Simulation summary

1. Si–N bond-breaking reaction between HF<sub>2</sub>⁻ and a cluster mimicking silicon nitride (Si(OH)<sub>3</sub>-NH<sub>2</sub>) under aqueous conditions, plus 4 explicit H2O, etchant conc. 1 M, proceeding associatively: ωB97M-V/SMD//B3LYP-D4 (remark: this method missed its lab check) complexation free energy at 25 °C (reactant complex minus separated reactants) 4.5 kJ/mol, first transition-state free energy referenced to the reactants at infinite separation (silicon–fluorine bond formation, 25 °C) 23.8 kJ/mol, relative Gibbs energy of the intermediate adduct (25 °C, separated reactants taken as zero) -33.1 kJ/mol, free energy of the second transition state (Si–N bond breaking) relative to the isolated reactants at 25 °C -17.5 kJ/mol, G<sub>rel</sub> of the product complex (25 °C, reference: infinitely separated reactants) -33.5 kJ/mol
2. aqueous H<sub>2</sub>O<sub>2</sub>–F⁻ oxidation of the Si–Si bond of Si(SiH<sub>3</sub>)<sub>2</sub>F–SiH<sub>3</sub> as a molecular model of silicon, 3 extra waters included explicitly, relative to the preassociated etchant at 1 M, multistep oxidation path: r²SCAN-D4/SMD//B3LYP-D4 (remark: this method missed its lab check) complexation free energy at 25 °C (reactant complex minus separated reactants) 4.5 kJ/mol, Gibbs free energy difference ΔG at 25 °C of transition state 1 (Si-O formation accompanied by H transfer) with respect to the sum of the isolated reactants 22.3 kJ/mol, relative Gibbs energy of the intermediate adduct (25 °C, separated reactants taken as zero) 19.2 kJ/mol, relative Gibbs energy of TS2 at 25 °C (forming Si–O, breaking Si–Si and O–O, 2 H transfers, separated reactants = 0) 10.7 kJ/mol, G<sub>rel</sub> of the product complex (25 °C, reference: infinitely separated reactants) -509.4 kJ/mol
3. aqueous cleavage of the Si-O bond of the silicon oxynitride cluster model Si(NH<sub>2</sub>)(OH)<sub>2</sub>-OSiH<sub>3</sub> by HF<sub>2</sub>⁻ with NH<sub>4</sub>⁺, associative reaction path, 1 M etchant as a preformed complex, 3 added explicit waters: r²SCAN-D4/SMD//B3LYP-D4 (remark: this method missed its lab check) complexation free energy at 25 °C (reactant complex minus separated reactants) -7.4 kJ/mol, first transition-state free energy referenced to the reactants at infinite separation (silicon–fluorine bond formation, 25 °C) 10.5 kJ/mol, free-energy difference at 25 °C (first intermediate, an adduct, minus separated reactants) -37.5 kJ/mol, Gibbs energy at 25 °C of the second transition state, where the silicon–fluorine bond forms, referenced to infinitely separated reactants 8.9 kJ/mol, Gibbs free energy of the second intermediate (adduct) relative to the separated reactants at 25 °C -33.9 kJ/mol, TS3 free energy vs. free reactants (Si-O bond rupture, 25 °C) 17.6 kJ/mol
4. water-induced splitting of the Si–N linkage of SiF<sub>3</sub>-NHSiH<sub>3</sub> (a molecular model of silicon nitride) in aqueous media, pure water, 2 explicit water molecules added, via the associative pathway: LC-ωPBE-D3(BJ)/SMD//B3LYP-D4 (remark: this method missed its lab check) complexation free energy at 25 °C (reactant complex minus separated reactants) 22.4 kJ/mol, first transition-state free energy referenced to the reactants at infinite separation (silicon–oxygen bond formation, 25 °C) 28.5 kJ/mol, free-energy difference at 25 °C (first intermediate, an adduct, minus separated reactants) 5.8 kJ/mol, Gibbs energy at 25 °C of the second transition state, where the silicon–oxygen bond forms, referenced to infinitely separated reactants 44.5 kJ/mol, Gibbs free energy of the second intermediate (adduct) relative to the separated reactants at 25 °C 41.8 kJ/mol, ΔG(isolated reactants → TS3) at 25 °C with Si-O bond breaking and H transfer in TS3 43.2 kJ/mol
5. cleavage of the Si–N bond in the silicon nitride model cluster SiH(OH)<sub>2</sub>-NHSiH<sub>3</sub> by aqueous HF<sub>2</sub>⁻ in the presence of NH<sub>4</sub>⁺, associative reaction path, 1 M etchant as a preformed complex, 3 added explicit waters: r²SCAN-D4/SMD//B3LYP-D4 (remark: this method missed its lab check) complexation free energy at 25 °C (reactant complex minus separated reactants) 3.7 kJ/mol, first transition-state free energy referenced to the reactants at infinite separation (silicon–fluorine bond formation, 25 °C) 38.9 kJ/mol, free-energy difference at 25 °C (first intermediate, an adduct, minus separated reactants) 21.9 kJ/mol, relative free energy of the second transition structure (H transfer) at 25 °C, with the sum of the isolated reactants set to zero 32.4 kJ/mol, Gibbs free energy of the second intermediate (adduct) relative to the separated reactants at 25 °C -5.4 kJ/mol, TS3 free energy vs. free reactants (Si-N bond rupture, 25 °C) 1.2 kJ/mol
6. cleavage of the Ti–O bond by HF in water for the Ti(OH)<sub>3</sub>-OTi(OH)<sub>3</sub> cluster model of TiO<sub>2</sub>, 2 additional explicit H₂O, etchant at 1 mol L⁻¹, path starting with binding of the new group at the metal center: PBE0-D3(BJ)/SMD//B3LYP-D4 (remark: this method missed its lab check; includes the metal's uptake of water; the metal may hold too few waters; forms with a further bridge, which can be much lower, were left out) complexation free energy at 25 °C (reactant complex minus separated reactants) 10.2 kJ/mol, first transition-state free energy referenced to the reactants at infinite separation (titanium–fluorine bond formation, 25 °C) 29.7 kJ/mol, G(intermediate) − G(separated reactants) at 25 °C (bond intact, new non-aqua ligand on the metal) -24.0 kJ/mol, free energy of the second transition state (Ti–O bond breaking) relative to the isolated reactants at 25 °C 33.6 kJ/mol, G<sub>rel</sub> of the product complex (25 °C, reference: infinitely separated reactants) 10.6 kJ/mol
7. cleavage of the Cd–S bond by HF in water for the Cd(OH)(H<sub>2</sub>O)<sub>2</sub>-SH cluster model of CdS, 3 additional explicit H₂O, etchant at 1 mol L⁻¹, path starting with binding of the new group at the metal center: ωB97M-V/C-PCM//B3LYP-D4 (remark: this method missed its lab check; includes the metal's uptake of water; the metal may hold too few waters) complexation free energy at 25 °C (reactant complex minus separated reactants) -54.0 kJ/mol, first transition-state free energy referenced to the reactants at infinite separation (cadmium–fluorine bond formation, 25 °C) -37.7 kJ/mol, G(intermediate) − G(separated reactants) at 25 °C (bond intact, new non-aqua ligand on the metal) -45.7 kJ/mol, free energy of the second transition state (Cd–S bond breaking) relative to the isolated reactants at 25 °C 16.1 kJ/mol, G<sub>rel</sub> of the product complex (25 °C, reference: infinitely separated reactants) 2.5 kJ/mol
8. Si-Si oxidation in SiH(SiH<sub>3</sub>)(OH)-SiH<sub>3</sub> (Si cluster model) by aqueous H<sub>2</sub>O<sub>2</sub> + HF, +3 explicit H2O, [preassociated etchant] = 1 M, one-step oxidation: ωB97M-V/C-PCM//B3LYP-D4 (remark: this method missed its lab check) complexation free energy at 25 °C (reactant complex minus separated reactants) 19.8 kJ/mol, G<sub>TS</sub> − G<sub>reactants</sub> (separated reactants) for making 2 Si-O bonds, breaking Si-Si and O-O and transferring 3 H, at 25 °C 101.7 kJ/mol, G<sub>rel</sub> of the product complex (25 °C, reference: infinitely separated reactants) -516.7 kJ/mol